Computed values

We ran PET-MAD-S 1.6+D3(BJ) (machine-learned potential) on In2AlGaS2Se2 (space group Pm, #6) and found that its bulk modulus is 34 GPa.